Q: What does PET-OMat-S+D3(BJ) (machine-learned potential) give for a two-dimensional crystal of S2W?
A: The ΔE_f is -0.86 eV atom⁻¹.

Q: What does PBE give for Cs4PdPtC4 (P-3m1) (2 + 2 superlattice)?
A: The ΔE_f is -0.08 eV atom⁻¹.